Calculated properties

## bare monoclinic HfO2(001), surface Hf atom (bonded to 5 O, and to N of the adsorbate; 0.8 Å below the adsorbate-free surface's top heavy atom) beside intact adsorbed NH3, coverage 0.95 per nm²
r2SCAN+rVV10 results
remark: the surface is metastable, as it has a lower form
length of the shortest hafnium–oxygen bond: 1.99 Å
longest Hf–O bond length: 2.31 Å
bond length between surface Hf and adsorbate N: 2.35 Å